Calculations on InAlP2 (P-4m2) with Ge on 12.5% of the Al sites (1.4×10²¹ cm⁻³) (ordered alloy, periodic array of neutral dopants, at the undoped r2SCAN lattice, no spin-orbit coupling) with r2SCAN meta-GGA (remark: not checked against measurements) yield a conduction electron group velocity as a fraction of the undoped band's at the filling level for one electron per dopant atom, corrected for folding by the dopant superlattice of 0.96, an unfolded CB spectral weight at E_F assuming 1 e⁻ per dopant of 94 %, a site-projected CB weight on Ge (at the filling level for 1 electron/dopant) of 9.3 % and a projection of the pristine host conduction band onto the atom the dopant replaces, at the Fermi energy assuming one electron per dopant of 2.5 %.
With r2SCAN meta-GGA, we obtain for AlSb (F-43m) at 6.25% Be occupancy of the Al site (1.1×10²¹ Be atoms per cm³) (non-SOC calculation, ordered array of charge-neutral dopants, undoped r2SCAN+rVV10 cell parameters) (remark: not checked against measurements) a carrier group velocity at the Fermi surface divided by that of the pristine host band, corrected for the array's zone folding of 1.01, a spectral weight of the band crossing E_F after unfolding of 96 %, a proportion of the band's wavefunction weight on Be sites at E = E_F of 1.6 % and a site-projected band weight at the Fermi surface (replaced atom, before doping) of 0.9 %.
With HSE06 on r2SCAN geometries, we obtain for β-Ga2O3 (C2/m) with V on 4.17% of the Ga sites (1.6×10²¹ cm⁻³) (periodic array of neutral dopants, site beside 6 O, at the undoped r2SCAN lattice, site symmetry m, no spin-orbit coupling) (remark: not checked against measurements) a conduction electron group velocity as a fraction of the undoped band's at the filling level for one electron per dopant atom, corrected for folding by the dopant superlattice of 0.97, an unfolded CB spectral weight at E_F assuming 1 e⁻ per dopant of 97 %, a site-projected CB weight on V (at the filling level for 1 electron/dopant) of 1.0 % and a projection of the pristine host conduction band onto the atom the dopant replaces, at the Fermi energy assuming one electron per dopant of 2.1 %.
With LAK on r2SCAN geometries, we obtain for InSb (space group F-43m) doped with 4.5×10²⁰ cm⁻³ Tl occupying 3.12% of the In sublattice (non-SOC calculation, ordered array of charge-neutral dopants, undoped r2SCAN+rVV10 cell parameters) (remark: not checked against measurements) a conduction electron group velocity as a fraction of the undoped band's at the filling level for one electron per dopant atom, corrected for folding by the dopant superlattice of 0.99, an unfolded CB spectral weight at E_F assuming 1 e⁻ per dopant of 97 %, a site-projected CB weight on Tl (at the filling level for 1 electron/dopant) of 6.0 % and a projection of the pristine host conduction band onto the atom the dopant replaces, at the Fermi energy assuming one electron per dopant of 1.6 %.
Calculations on 2H-phase MoTe2 (P63/mmc) with 2% Ta-for-Mo substitution (dopant concentration 2.6×10²⁰ cm⁻³) (ordered uncharged dopants in a bulk layered crystal, r2SCAN+rVV10-optimized lattice of the undoped material, spin-orbit effects ignored) with TASK on r2SCAN+rVV10 geometries (remark: not checked against measurements) yield a carrier group velocity at the Fermi surface divided by that of the pristine host band, corrected for the array's zone folding of 0.93, a spectral weight of the band crossing E_F after unfolding of 71 %, a proportion of the band's wavefunction weight on Ta sites at E = E_F of 4.4 % and a site-projected band weight at the Fermi surface (replaced atom, before doping) of 1.4 %.
Calculations on β-Ga2O3 (C2/m) with Lu on 4.17% of the Ga sites (1.6×10²¹ cm⁻³) (periodic array of neutral dopants, site beside 6 O, at the undoped r2SCAN lattice, site symmetry m, no spin-orbit coupling) with LAK on r2SCAN geometries (remark: not checked against measurements) yield a conduction electron group velocity as a fraction of the undoped band's at the filling level for one electron per dopant atom, corrected for folding by the dopant superlattice of 1, an unfolded CB spectral weight at E_F assuming 1 e⁻ per dopant of 96 %, a site-projected CB weight on Lu (at the filling level for 1 electron/dopant) of 0.8 % and a projection of the pristine host conduction band onto the atom the dopant replaces, at the Fermi energy assuming one electron per dopant of 2.1 %.
Calculations on Zn2SnO4 (P4122) with a 3.12% Sb fraction on the Zn sublattice (7.7×10²⁰ cm⁻³) (periodic neutral impurity centers of point group 2, first coordination shell of 4 O, pristine r2SCAN lattice vectors, non-SOC calculation) with r2SCAN meta-GGA (remark: not checked against measurements) yield a carrier group velocity at the Fermi surface divided by that of the pristine host band, corrected for the array's zone folding of 0.90, a spectral weight of the band crossing E_F after unfolding of 86 %, a proportion of the band's wavefunction weight on Sb sites at E = E_F of 2.8 % and a site-projected band weight at the Fermi surface (replaced atom, before doping) of 1.0 %.
With LAK on r2SCAN+rVV10 geometries, we obtain for 2H-phase MoS2 (P63/mmc) with 2.08% O-for-S substitution (dopant concentration 7.7×10²⁰ cm⁻³) (ordered uncharged dopants in a bulk layered crystal, r2SCAN+rVV10-optimized lattice of the undoped material, spin-orbit effects ignored) (remark: not checked against measurements) a conduction electron group velocity as a fraction of the undoped band's at the filling level for one electron per dopant atom, corrected for folding by the dopant superlattice of 0.98, an unfolded CB spectral weight at E_F assuming 1 e⁻ per dopant of 85 %, a site-projected CB weight on O (at the filling level for 1 electron/dopant) of 0.9 % and a projection of the pristine host conduction band onto the atom the dopant replaces, at the Fermi energy assuming one electron per dopant of 0.6 %.
With r2SCAN meta-GGA, we obtain for GaAlAs2 (P-4m2) with a substitutional Si concentration of 3.4×10²⁰/cm³ (1.56% of As lattice sites) (ordered alloy phase, periodic dopants in the neutral charge state, undoped r2SCAN lattice vectors, spin-orbit effects omitted) (remark: not checked against measurements) a carrier group velocity at the Fermi surface divided by that of the pristine host band, corrected for the array's zone folding of 0.94, a spectral weight of the band crossing E_F after unfolding of 84 %, a proportion of the band's wavefunction weight on Si sites at E = E_F of 5.3 % and a site-projected band weight at the Fermi surface (replaced atom, before doping) of 1.2 %.
With HSE06 on r2SCAN geometries, we obtain for 4H-SiC:Mg (P63mc, [Mg] = 1.3×10²¹ cm⁻³, 2.78% of C sites) (periodic array of neutral dopants, site beside 4 Si (quasi-cubic), at the undoped r2SCAN lattice, site symmetry 1, no spin-orbit coupling) (remark: not checked against measurements; another form is close in energy, and other methods may prefer it) a v_VB/v_VB,0 after unfolding, at the one-hole-per-dopant energy of 0.93, a retained unfolding weight (valence band, at the level for 1 hole per dopant) of 84 %, a Mg share of the valence band at the Fermi level for one hole per dopant of 0.2 % and an undoped valence-band weight on the to-be-substituted atom at E_F for a hole density equal to the dopant density of 1.9 %.
Calculations on Si3Ge (P-4m2) with Mn on 6.25% of the Ge sites (7.5×10²⁰ cm⁻³) (ordered alloy, periodic array of neutral dopants, at the undoped r2SCAN lattice, no spin-orbit coupling) with LAK on r2SCAN geometries (remark: not checked against measurements) yield a conduction electron group velocity as a fraction of the undoped band's at the filling level for one electron per dopant atom, corrected for folding by the dopant superlattice of 0.91, an unfolded CB spectral weight at E_F assuming 1 e⁻ per dopant of 81 %, a site-projected CB weight on Mn (at the filling level for 1 electron/dopant) of 19 % and a projection of the pristine host conduction band onto the atom the dopant replaces, at the Fermi energy assuming one electron per dopant of 1.6 %.
With TASK on r2SCAN geometries, we obtain for Pmc2₁ MgZnO2 with an Sb-for-Zn substitution level of 3.12% (6.6×10²⁰ cm⁻³) (ordered alloy, neutral dopant supercell, cell not relaxed after doping (undoped r2SCAN lattice), m site, no spin-orbit) (remark: not checked against measurements; another form is close in energy, and other methods may prefer it) a carrier group velocity at the Fermi surface divided by that of the pristine host band, corrected for the array's zone folding of 0.83, a spectral weight of the band crossing E_F after unfolding of 80 %, a proportion of the band's wavefunction weight on Sb sites at E = E_F of 9.2 % and a site-projected band weight at the Fermi surface (replaced atom, before doping) of 1.1 %.
With TASK on r2SCAN geometries, we obtain for cubic ZnS:Br (F-43m) with Br_S on 3.12% of S sites, 8.0×10²⁰ cm⁻³ (periodic dopants in charge state q = 0, undoped lattice parameters from r2SCAN, w/o SOC) (remark: not checked against measurements) a carrier group velocity at the Fermi surface divided by that of the pristine host band, corrected for the array's zone folding of 1.01, a spectral weight of the band crossing E_F after unfolding of 92 %, a proportion of the band's wavefunction weight on Br sites at E = E_F of 1.2 % and a site-projected band weight at the Fermi surface (replaced atom, before doping) of 1.7 %.
Calculations on γ-InSe (R3m) doped with Cl on 6.25% of the Se sites (1.1×10²¹ cm⁻³) (bulk layered host, neutral dopant superlattice, site next to 3 In on the +z side of its layer, pristine r2SCAN+rVV10 lattice constants, without spin-orbit coupling) with r2SCAN on r2SCAN+rVV10 geometries (remark: not checked against measurements; the band is ill-defined at some k-points) yield a carrier group velocity at the Fermi surface divided by that of the pristine host band, corrected for the array's zone folding of 0.95, a spectral weight of the band crossing E_F after unfolding of 84 %, a proportion of the band's wavefunction weight on Cl sites at E = E_F of 2.8 % and a site-projected band weight at the Fermi surface (replaced atom, before doping) of 2.0 %.
Calculations on InGaZnO4 (R3m) with La on 6.25% of the In sites (7.7×10²⁰ cm⁻³) (crystal with Ga and Zn in separate layers, periodic array of neutral dopants, at the undoped r2SCAN lattice, no spin-orbit coupling) with TASK on r2SCAN geometries (remark: not checked against measurements) yield a conduction electron group velocity as a fraction of the undoped band's at the filling level for one electron per dopant atom, corrected for folding by the dopant superlattice of 1.01, an unfolded CB spectral weight at E_F assuming 1 e⁻ per dopant of 96 %, a site-projected CB weight on La (at the filling level for 1 electron/dopant) of 0.2 % and a projection of the pristine host conduction band onto the atom the dopant replaces, at the Fermi energy assuming one electron per dopant of 1.7 %.
With HSE06 on r2SCAN geometries, we obtain for crystalline InGaZnO4 (R3m) at a substitutional Ce doping level of 1.4×10²¹/cm³ (Zn-site fraction 11.1%) (crystalline, separate Ga and Zn layers, periodic dopants (q = 0), undoped r2SCAN cell, w/o SOC) (remark: not checked against measurements) a carrier group velocity at the Fermi surface divided by that of the pristine host band, corrected for the array's zone folding of 1.01, a spectral weight of the band crossing E_F after unfolding of 95 %, a proportion of the band's wavefunction weight on Ce sites at E = E_F of 1.1 % and a site-projected band weight at the Fermi surface (replaced atom, before doping) of 0.9 %.
With HSE06 on r2SCAN geometries, we obtain for ZnSe (F-43m) with Na on 6.25% of the Zn sites (1.4×10²¹ cm⁻³) (periodic array of neutral dopants, at the undoped r2SCAN lattice, no spin-orbit coupling) (remark: not checked against measurements) a carrier group velocity at the Fermi surface divided by that of the pristine host band, corrected for the array's zone folding of 0.85, a spectral weight of the band crossing E_F after unfolding of 79 %, a proportion of the band's wavefunction weight on Na sites at E = E_F of 0.4 % and a site-projected band weight at the Fermi surface (replaced atom, before doping) of 1.2 %.
With TASK on r2SCAN geometries, we obtain for SnO2 (P42/mnm) with I on 2.08% of the O sites (1.1×10²¹ cm⁻³) (periodic array of neutral dopants, at the undoped r2SCAN lattice, site symmetry m, no spin-orbit coupling) (remark: not checked against measurements; another form is close in energy, and other methods may prefer it) a carrier group velocity at the Fermi surface divided by that of the pristine host band, corrected for the array's zone folding of 1, a spectral weight of the band crossing E_F after unfolding of 90 %, a proportion of the band's wavefunction weight on I sites at E = E_F of 2.7 % and a site-projected band weight at the Fermi surface (replaced atom, before doping) of 0.9 %.
Calculations on GaAs (F-43m) with Sn on 6.25% of the As sites (1.4×10²¹ cm⁻³) (periodic array of neutral dopants, at the undoped r2SCAN lattice, no spin-orbit coupling) with TASK on r2SCAN geometries (remark: not checked against measurements; the mass is rough, as the band is strongly mixed) yield a carrier group velocity at the Fermi surface divided by that of the pristine host band, corrected for the array's zone folding of 1.02.
Calculations on GaSb (F-43m) with Se on 6.25% of the Sb sites (1.1×10²¹ cm⁻³) (periodic array of neutral dopants, at the undoped r2SCAN+rVV10 lattice, no spin-orbit coupling) with TASK on r2SCAN geometries (remark: not checked against measurements; the band is ill-defined at some k-points; the mass is rough, as the band is strongly mixed) yield a carrier group velocity at the Fermi surface divided by that of the pristine host band, corrected for the array's zone folding of 0.93.
With HSE06 on r2SCAN geometries, we obtain for α-Ga2O3 (R-3c) doped with W on 6.25% of the Ga sites (2.6×10²¹ cm⁻³) (periodic dopants in charge state q = 0, undoped lattice parameters from r2SCAN, w/o SOC) (remark: not checked against measurements) a conduction electron group velocity as a fraction of the undoped band's at the filling level for one electron per dopant atom, corrected for folding by the dopant superlattice of 0.98, an unfolded CB spectral weight at E_F assuming 1 e⁻ per dopant of 93 %, a site-projected CB weight on W (at the filling level for 1 electron/dopant) of 2.8 % and a projection of the pristine host conduction band onto the atom the dopant replaces, at the Fermi energy assuming one electron per dopant of 3.2 %.
With HSE06 on r2SCAN geometries, we obtain for Si3Ge:Tl (P-4m2, 12.5% of Ge sites, [Tl] = 1.5×10²¹ cm⁻³) (ordered alloy phase, periodic dopants in the neutral charge state, undoped r2SCAN lattice vectors, spin-orbit effects omitted) (remark: not checked against measurements; the band is ill-defined at some k-points; the mass is rough, as the band is strongly mixed) a carrier group velocity at the Fermi surface divided by that of the pristine host band, corrected for the array's zone folding of 0.99.
Calculations on AlSb (space group F-43m) doped with 5.4×10²⁰ cm⁻³ Mg occupying 3.12% of the Al sublattice (non-SOC calculation, ordered array of charge-neutral dopants, undoped r2SCAN+rVV10 cell parameters) with HSE06 on r2SCAN geometries (remark: not checked against measurements) yield a carrier group velocity at the Fermi surface divided by that of the pristine host band, corrected for the array's zone folding of 0.97, a spectral weight of the band crossing E_F after unfolding of 91 %, a proportion of the band's wavefunction weight on Mg sites at E = E_F of 0.6 % and a site-projected band weight at the Fermi surface (replaced atom, before doping) of 0.4 %.
Calculations on AlP (space group F-43m) doped with 7.6×10²⁰ cm⁻³ Te occupying 3.12% of the P sublattice (periodic dopants in charge state q = 0, undoped lattice parameters from r2SCAN, w/o SOC) with r2SCAN meta-GGA (remark: not checked against measurements) yield a carrier group velocity at the Fermi surface divided by that of the pristine host band, corrected for the array's zone folding of 1.02, a spectral weight of the band crossing E_F after unfolding of 90 %, a proportion of the band's wavefunction weight on Te sites at E = E_F of 2.9 % and a site-projected band weight at the Fermi surface (replaced atom, before doping) of 1.5 %.
With r2SCAN meta-GGA, we obtain for N-doped Si (Fd-3m, 2.3×10²⁰ cm⁻³, 0.463 at.% substitutional N) (periodically repeated neutral impurity with 3m point symmetry, at the pure host's r2SCAN lattice constants, SOC not included) (remark: not checked against measurements; another form is close in energy, and other methods may prefer it) a conduction electron group velocity as a fraction of the undoped band's at the filling level for one electron per dopant atom, corrected for folding by the dopant superlattice of 0.99, an unfolded CB spectral weight at E_F assuming 1 e⁻ per dopant of 86 %, a site-projected CB weight on N (at the filling level for 1 electron/dopant) of 0.4 % and a projection of the pristine host conduction band onto the atom the dopant replaces, at the Fermi energy assuming one electron per dopant of 0.5 %.
With r2SCAN meta-GGA, we obtain for ZnSe (space group F-43m) doped with 6.9×10²⁰ cm⁻³ Br occupying 3.12% of the Se sublattice (periodic dopants in charge state q = 0, undoped lattice parameters from r2SCAN, w/o SOC) (remark: not checked against measurements) a carrier group velocity at the Fermi surface divided by that of the pristine host band, corrected for the array's zone folding of 0.99, a spectral weight of the band crossing E_F after unfolding of 97 %, a proportion of the band's wavefunction weight on Br sites at E = E_F of 1.9 % and a site-projected band weight at the Fermi surface (replaced atom, before doping) of 1.7 %.
Calculations on γ-InSe (R3m) with Ge on 3.12% of the In sites (5.3×10²⁰ cm⁻³) (bulk layered crystal, periodic array of neutral dopants, site beside 3 Se and 1 In (in its layer's upper half, along z), at the undoped r2SCAN+rVV10 lattice, site symmetry 3m, no spin-orbit coupling) with TASK on r2SCAN+rVV10 geometries (remark: not checked against measurements; another form is close in energy, and other methods may prefer it) yield a conduction electron group velocity as a fraction of the undoped band's at the filling level for one electron per dopant atom, corrected for folding by the dopant superlattice of 0.95, an unfolded CB spectral weight at E_F assuming 1 e⁻ per dopant of 96 %, a site-projected CB weight on Ge (at the filling level for 1 electron/dopant) of 2.4 % and a projection of the pristine host conduction band onto the atom the dopant replaces, at the Fermi energy assuming one electron per dopant of 1.2 %.
With HSE06 on r2SCAN geometries, we obtain for GaP (space group F-43m) doped with 7.7×10²⁰ cm⁻³ Sn occupying 3.12% of the Ga sublattice (periodic dopants in charge state q = 0, undoped lattice parameters from r2SCAN, w/o SOC) (remark: not checked against measurements) a carrier group velocity at the Fermi surface divided by that of the pristine host band, corrected for the array's zone folding of 0.98, a spectral weight of the band crossing E_F after unfolding of 91 %, a proportion of the band's wavefunction weight on Sn sites at E = E_F of 7.7 % and a site-projected band weight at the Fermi surface (replaced atom, before doping) of 1.9 %.
Calculations on SiGe (F-43m) at 6.25% Be occupancy of the Si site (1.5×10²¹ Be atoms per cm³) (ordered alloy phase, periodic dopants in the neutral charge state, undoped r2SCAN lattice vectors, spin-orbit effects omitted) with r2SCAN meta-GGA (remark: not checked against measurements) yield a carrier group velocity at the Fermi surface divided by that of the pristine host band, corrected for the array's zone folding of 0.99, a spectral weight of the band crossing E_F after unfolding of 80 %, a proportion of the band's wavefunction weight on Be sites at E = E_F of 3.4 % and a site-projected band weight at the Fermi surface (replaced atom, before doping) of 2.6 %.
With TASK on r2SCAN geometries, we obtain for InSb (F-43m) with S on 3.12% of the Sb sites (4.5×10²⁰ cm⁻³) (periodic array of neutral dopants, at the undoped r2SCAN+rVV10 lattice, no spin-orbit coupling) (remark: not checked against measurements) a carrier group velocity at the Fermi surface divided by that of the pristine host band, corrected for the array's zone folding of 0.88, a spectral weight of the band crossing E_F after unfolding of 79 %, a proportion of the band's wavefunction weight on S sites at E = E_F of 4.0 % and a site-projected band weight at the Fermi surface (replaced atom, before doping) of 1.6 %.
With TASK on r2SCAN geometries, we obtain for MgZnO2 (Pmc21) with Cl on 3.12% of the O sites (1.3×10²¹ cm⁻³) (ordered alloy, periodic array of neutral dopants, site beside 2 Mg and 2 Zn, at the undoped r2SCAN lattice, site symmetry m, no spin-orbit coupling) (remark: not checked against measurements; another form is close in energy, and other methods may prefer it) a carrier group velocity at the Fermi surface divided by that of the pristine host band, corrected for the array's zone folding of 0.99, a spectral weight of the band crossing E_F after unfolding of 97 %, a proportion of the band's wavefunction weight on Cl sites at E = E_F of 1.6 % and a site-projected band weight at the Fermi surface (replaced atom, before doping) of 2.1 %.
Calculations on GaAs (space group F-43m) doped with 3.4×10²⁰ cm⁻³ Zr occupying 1.56% of the Ga sublattice (periodic dopants in charge state q = 0, undoped lattice parameters from r2SCAN, w/o SOC) with r2SCAN meta-GGA (remark: not checked against measurements; dopant states pin the Fermi level, so the carrier count is an estimate) yield a conduction electron group velocity as a fraction of the undoped band's at the filling level for one electron per dopant atom, corrected for folding by the dopant superlattice of 0.93, an unfolded CB spectral weight at E_F assuming 1 e⁻ per dopant of 91 %, a site-projected CB weight on Zr (at the filling level for 1 electron/dopant) of 4.7 % and a projection of the pristine host conduction band onto the atom the dopant replaces, at the Fermi energy assuming one electron per dopant of 0.9 %.